| crystal | case | theory | remark | result |
|---|---|---|---|---|
| α-cristobalite SiO2(101) with 4.9 single silanols per nm² | band of the O-H stretch of hydrogen-bonded OH bonded to Si (one mode per cell) at the reacting site after the step O-SiMe3* + MoO2Cl2 → O-MoO2Cl* + SiMe3Cl (earlier: SiMe3(NMe2) binds at O-H and loses NMe2 as HNMe2), 1.6 nm² cell | rev-vdW-DF2 | such values missed their lab check in r2SCAN+rVV10; the product may have lower forms | harmonic frequency ω 3411 1/cm |
| rock salt AlN with Li on 8.33% of the cation sites and Ta on 8.33% of the cation sites | stress-free, one quasi-random Al40Li4Ta4N48 cell | DFT (LDA) | not checked against measurements | cell parameter a 4.063 Å |
| α-Al<sub>2</sub>O<sub>3</sub> | chlorine–magnesium complex (Cl<sub>O</sub>–Mg<sub>Al</sub>), charge +1, spin 1/2, about C1 symmetry, nucleus: Al with 6 O at 1.82 to 2.03 Å, 1.86 Å from the atom with the most spin | DD-PBE0 on HSE06 geometries | this charge is never the stable one; the isotropic part lacks core polarization | isotropic ²⁷Al HFCC -29.2 MHz; ²⁷Al anisotropic hyperfine constant b (A∥ = a + 2b) 1.05 MHz |
| otherwise H-covered Si(001)-2×1 | reaction In(CH3)3(g) → In(CH3)2* + CH3* (dissociative adsorption) at neighbouring atoms of two dimers in one row (bare Si and bare Si), 2.36 nm² cell | rev-vdW-DF2//r2SCAN+rVV10 | not checked against measurements | reaction energy from separated reactants to product -3.20 eV |